DFT results

compound; space group; case; theory; remark; result
amorphous 2:2:1 indium-gallium-zinc oxide; -; "O atom (bonded to 2 Ga and 1 Zn; 3.68 Å from the defect) at interstitial H (charge -1; as H on metal; nearest metals Ga at 1.6 Å, In at 2.5 Å, Zn at 3.3 Å, Zn at 3.3 Å and In at 3.3 Å)"; LAK on r2SCAN geometries; "such values missed their lab check; a learned potential made the glass; usually not the lowest form at this charge"; quadrupole coupling C_Q of ¹⁷O 4.79 MHz
gas-phase electron-impact dissociative ionization Nb(O)H3 + e⁻ → Nb(O)H2⁺ (rearranged) + H + 2e⁻; -; -; ωB97M-V//ωB97X-D3(BJ); "not checked against measurements; a ground state's spin is unsure"; thermochemical threshold energy at 0 K 10.74 eV
non-crystalline SiO2 with 4.1 surface OH groups per square nanometer; -; "reaction O-H* + HfCl4 → O-HfCl3* + HCl at a full inhibitor layer of dichlorodimethylsilane (bound by SiMe2Cl2 + H* → SiC2H6Cl* + HCl; 2.8 per nm²), in-plane cell area 1.45 nm², pressure of the gas 10 Pa"; transition-state theory on rev-vdW-DF2//r2SCAN+rVV10; "not checked against measurements; one patch of a glass that a learned potential made; the slab has a lower form; with estimated vibrations"; "Arrhenius activation energy of the reaction from the adsorbed state (250 °C) 0.73 eV; log10 of the rate constant of the reaction from the adsorbed state in s⁻¹ (250 °C) 6.1; log10 of the reverse rate constant in s⁻¹ (250 °C) 10.0; Arrhenius activation energy of desorption of the gaseous product (250 °C) 0.31 eV; log10 of the rate constant of desorption of the gaseous product in s⁻¹ (250 °C) 12.6; log10 of the reaction probability per collision (250 °C) -7.9"
the reaction IrF6* + B* → IrF5* + BF* on Ir(211); -; -; harmonic transition-state theory on r2SCAN+rVV10//rev-vdW-DF2; the same calculation in rev-vdW-DF2 missed its lab check on barriers; "log10 of the forward rate constant in s⁻¹ (200 °C, per site at unit coverages) 1.6; log10 of the forward rate constant in s⁻¹ (300 °C, per site at unit coverages) 3.5; log10 of the forward rate constant in s⁻¹ (400 °C, per site at unit coverages) 4.9; log10 of the backward rate constant in s⁻¹ (300 °C, per site at unit coverages) -20.0"
4H-SiC; P63mc; phosphorus on the carbon site (P(C)), 4H polytype, charge +1, on the C site with 4 Si at 1.89 Å, atom: C with 4 Si at 1.86 to 1.90 Å, 3.2 Å from the defect; HSE06 ΔSCF on r2SCAN geometries; such values missed their lab check; "core-level C 1s binding-energy shift (relative to the same site in the perfect crystal) 0.46 eV; core-level C 1s binding-energy shift (relative to the mean over C's sites in the perfect crystal) 0.43 eV"
non-crystalline TiO2 with 4.1 surface OH groups per square nanometer; -; "reaction [C5H7O2]* + Ru(tmm)(CO)3 → [C5H7O2]Ru(tmm)(CO)2* + CO (Ru(tmm)(CO)3 = tricarbonyl(trimethylenemethane)ruthenium) at a full inhibitor layer of acetylacetone (enol) (bound by Hacac + OH* → C5H7O2* + H2O; 2.0 per nm²), less one molecule per cell,, cell footprint 1.46 nm²"; ωB97M-V//r2SCAN+rVV10; "not checked against measurements; one patch of a glass that a learned potential made"; "reaction energy (from the separated reactants to the adsorbed products) 0.72 eV; reaction energy (from the separated reactants to the separated products) 0.93 eV"
the aqueous equilibrium [Cd(HO2)(H2O)5]⁺ ⇌ [Cd(H2O2)(OH)2(H2O)2] + H2O + H⁺; -; ligand, in any protonation state: peroxide; ωB97M-V/C-PCM//B3LYP-D4 with no outer waters and a literature proton hydration energy; "the same calculation in ωB97M-V/SMD missed its lab check; a structure keeps a stray imaginary mode"; pKa at 25 °C 9.4
5-atom ruthenium nucleus on the clean AlN(10-10) surface; -; most stable of the structures adsorbed flat; r2SCAN+rVV10; -; "shortest Ru-Ru distance within the cluster 2.26 Å; shortest distance to a surface N atom 1.91 Å; net Bader charge on the cluster -0.83 e; net Hirshfeld spin moment on the cluster 2.4 μB; adhesion energy against the free cluster frozen in this shape (positive if bound) 9.14 eV"
aqueous [Sr(NH3)(H2O)8]²⁺ ion; -; tricapped trigonal prismatic, singlet; B3LYP-D4/C-PCM with no outer waters; -; highest harmonic wavenumber 3851 cm-1
β-Si3N4; -; silicon self-interstitial (Si(i)), charge -3, spin 1/2, about C3h symmetry, nucleus: Si with 3 Si at 2.34 Å, part of the defect and with the most spin; PBEsol on HSE06 geometries; -; net spin on the atom (in its Voronoi cell) 0.607 electrons
amorphous 2:3:1 indium-gallium-zinc oxide; -; "In atom (with a share of the trapped electrons; neighbours O at 2.12, 2.17, 2.33, 2.38 and 2.53 Å; nearest metal Zn at 2.70 Å; 2.52 Å from the defect) at interstitial H (charge -1; as a hydroxyl; nearest metals Ga at 2.3 Å, Ga at 2.4 Å, Ga at 2.5 Å, In at 2.5 Å and In at 2.8 Å)"; LAK ΔSCF on r2SCAN geometries; "not checked against measurements; a learned potential made the glass; it may ionize in a larger cell; metals trap two of the electrons, and in HSE06 such forms are almost never as stable as charge +1; without the cell's charged background, about 0.2 eV higher per unit of positive charge"; core-level In 3d binding-energy shift (relative to its element's mean in the defect-free film) -1.18 eV
amorphous 3:2:1 indium-gallium-zinc oxide; -; "O atom (bonded to 2 In and 1 Ga; 2.47 Å from the defect) at interstitial H (charge -1; as H on metal; nearest metals In at 1.9 Å, In at 2.0 Å, Ga at 2.8 Å, Ga at 3.0 Å and In at 3.5 Å)"; r2SCAN meta-GGA; "such values missed their lab check; a learned potential made the glass; the structure isn't a minimum in HSE06; usually not the lowest form at this charge"; "quadrupole coupling C_Q of ¹⁷O 5.23 MHz; field-gradient asymmetry η 0.58"
Si(100)-(2×1) surface with every surface dimer terminated by one Cl per atom; -; "etch step (*Si)SiCl3 + Cl2(g) → *SiCl + SiCl4(g) (Cl2 breaking the last Si-Si back bond; once the site has reacted with 2 Cl2), simulation cell with a 1.18 nm² cross-section parallel to the surface"; r2SCAN+rVV10; includes the strain of a crowded layer; length of the new Si-Cl bond in the product 2.05 Å
B-Ta2O5; -; manganese on the tantalum site (Mn(Ta)); DD-RSH-CAM; -; "distance from the Mn atom to its nearest neighbour, O (charge -1) 1.79 Å; displacement of the Mn atom from the lattice site (charge -1) 0.16 Å; distance from the Mn atom to its nearest neighbour, O (charge -2) 1.83 Å; displacement of the Mn atom from the lattice site (charge -2) 0.10 Å; distance from the Mn atom to its nearest neighbour, O (charge -3) 2.02 Å; displacement of the Mn atom from the lattice site (charge -3) 0.06 Å"
isolated neutral Li–Fe atom pair; -; different orbitals for different spins, lowest state found; scalar-relativistic r2SCAN; -; "expectation value of S² (1.3 Å apart) 3.92; expectation value of S² (1.4 Å apart) 3.91; expectation value of S² (1.5 Å apart) 3.90; expectation value of S² (1.6 Å apart) 3.91; expectation value of S² (1.8 Å apart) 3.96; expectation value of S² (2 Å apart) 4.01"
Si0.5Ge0.5(100)-(2×1), with one Cl on each dimer atom; -; "etch step (*Si)SiCl3 + Cl(g) → *Si• + SiCl4(g) (Cl• breaking the last Si-Si back bond; once the site has reacted with 2 Cl2), 1.22 nm² cell"; r2SCAN+rVV10; "not checked against measurements; includes the strain of a crowded layer; one random arrangement of the alloy; without the halogen atom's spin-orbit coupling"; adsorption energy before reaction (negative if bound) -0.39 eV
aqueous conversion of [Fe(C3H7NO2)(OH)(H2O)4]²⁺ (octahedral, sextet, ligand bound by 1 carboxyl O, protonated at amine N) to [Fe(C3H6NO2)(H2O)4]²⁺ (octahedral, sextet, ligand bound by 1 amine N and 1 carboxyl O); -; "balanced by liquid water; ligand, in any protonation state: L-alaninate"; r2SCAN-D4/SMD//B3LYP-D4 with no outer waters; not checked against measurements; standard Gibbs energy change at 25 °C 18.3 kJ/mol
a-In-Zn-O (cation ratio In:Zn = 1:1); -; "O atom (bonded to 4 In; 2.58 Å from the defect) at an O vacancy (charge 0; the missing O was bonded to 3 In and 1 Zn; nearest metals Zn at 1.9 Å, In at 2.1 Å, In at 2.2 Å, In at 2.7 Å and Zn at 3.3 Å)"; r2SCAN meta-GGA; "such values missed their lab check; a learned potential made the glass; the structure isn't a minimum in HSE06; it may ionize in a larger cell"; "quadrupole coupling C_Q of ¹⁷O 3.23 MHz; field-gradient asymmetry η 0.15"
Os2Al3; I4/mmm; osmium antisite on the aluminum site (Os(Al)), 4-fold Wyckoff position with 4mm site symmetry; r2SCAN + dilute-defect thermodynamics; "not checked against measurements; uses lower magnetic states in which it wasn't relaxed"; "effective (Arrhenius) formation energy at 300 °C (stoichiometric crystal) 2.04 eV; effective (Arrhenius) formation energy at 300 °C (0.2 at.% excess Al) 3.37 eV; effective (Arrhenius) formation energy at 300 °C (0.2 at.% excess Os) 0.70 eV"
c-In2O3; -; zinc on the indium site (Zn(In)), charge +1, spin 1, on the In site with 6 O at a mean 2.19 Å, about C2 symmetry, nucleus: In with 6 O at 2.13 to 2.29 Å, 4.79 Å from the atom with the most spin, mean of 2 alike; r2SCAN on HSE06 geometries; "a lower, rearranged state exists; the sign means little, as η is near 1"; quadrupole coupling eQVzz/h of ¹¹⁵In -92.6 MHz
ruthenium at the Σ5 [001](310) symmetrical tilt grain boundary in fcc copper; -; occupying Cu lattice sites, 2.47 solutes per nm²; DFT (PBEsol); the functionals differ on the solute's moment; magnetic moment of the Ru solute 0.00 μB
atomically adsorbed hydrogen on the Si termination of tetragonal MoSi2(112) after preadsorption of 9.7 Si atoms per nm²; -; 1.24 nm² of surface per periodic cell; rev-vdW-DF2; "the surface itself rearranges; the layer has a lower arrangement that the search missed"; shortest bond from adsorbate H to surface Si 1.50 Å
elementary step Al(N(CH3)2)(Cp)* → Al(N(CH3)2)* + (Cp)* on the mixed Al/Ir termination of IrAl(110); -; -; harmonic transition-state theory on optB88-vdW//rev-vdW-DF2; the same calculation in rev-vdW-DF2 missed its lab check on barriers; "log10 of the forward rate constant in s⁻¹ (200 °C) 10.0; log10 of the forward rate constant in s⁻¹ (300 °C) 10.6; log10 of the forward rate constant in s⁻¹ (400 °C) 11.1; log10 of the backward rate constant in s⁻¹ (300 °C, per site at unit coverages) 9.6"
dissociation of adsorbed AlCl3 into adsorbed AlCl2 and Cl on the Al/Ni-terminated NiAl(110) surface; -; -; r2SCAN+rVV10//rev-vdW-DF2; this method puts whole depositions too far uphill; reaction energy (each species adsorbed separately) 0.15 eV